{"formula": "L21 Cu2TiAl", "xc": "LAK", "remark": "not checked against measurements", "ρ₀λ product (constant mean free path approximation) [×10⁻¹⁶ Ω m²]": 11.5}
{"formula": "an isolated pair of neutral S and Cl atoms", "case": "lowest electronic state found, spin-unrestricted", "xc": "scalar-relativistic r²SCAN", "N↑ − N↓ at 0.15 Å separation": 1, "N↑ − N↓ at 0.2 Å separation": 1, "N↑ − N↓ at 0.25 Å separation": 1, "N↑ − N↓ at 0.3 Å separation": 1, "N↑ − N↓ at 0.35 Å separation": 1, "N↑ − N↓ at 0.4 Å separation": 1}
{"formula": "tetragonal Mo5Si3", "sg": "I4/mcm", "case": "averaged over orientations, single crystal with fully diffuse surfaces", "xc": "PBEsol + a Boltzmann size-effect model", "remark": "not checked against measurements; its bulk resistivity comes from a calculation that missed its lab check", "ρ(295 K) of a square wire, w = h = 5 nm [μΩ·cm]": 74.3, "ρ(295 K) of a square wire, w = h = 10 nm [μΩ·cm]": 58.4, "ρ(295 K) of a square wire, w = h = 20 nm [μΩ·cm]": 50.8, "ρ(295 K) of a square wire, w = h = 50 nm [μΩ·cm]": 46.5}
{"formula": "Ru(0001), with a quarter layer of O in hcp hollows (2×2)", "case": "surface Ru atom (bonded to 2 H and 9 Ru; 1.2 Å below the adsorbate-free surface's top heavy atom) beside the adsorbed product of the step H2 → H* + H* (H2 dissociates at a bond to H), coverage 0.99 per nm²", "xc": "r²SCAN+rVV10", "remark": "the product may have lower forms", "d_Ru-H [Å]": 1.83, "minimum Ru–Ru bond length [Å]": 2.59, "d_max(Ru–Ru) [Å]": 2.74}